[r2SCAN] SrGa2O4 (Fd-3m): electron effective mass m* = 0.30 m₀
[PBEsol] Ag2 Na2 S4 Th1 (C2/m, no. 12): transverse sound velocity vt of the polycrystalline aggregate = 1.796 km s⁻¹, θD^el = 212.8 K
[PET-OMAD-S (machine-learned potential)] Ca2 Pd2 Si1 (Immm, no. 71) (remark: without LO-TO splitting): top zone-centre optical mode = 339 1/cm
[r2SCAN] K2PtS2 (Cmc21): low-frequency dielectric constant = 8